Computed values

formula  system  functional  remark  net charge on the Ar atom by Bader partitioning [e]  maximum displacement magnitude among the glass matrix atoms [angstrom]  strain energy of the glass network [eV]
organosilicate glass (SiCOH) with two methyl groups to three Si (modelled as Si27C18O45H54)  one Ar atom, at one cell's bottleneck, centred 1.54 Å from the nearest atom of the undisturbed glass, closest contact Ar to H 2.60 Å, at the transition state  r2SCAN+rVV10  the glass is a bond-switching model  -0.01  1.44  0.31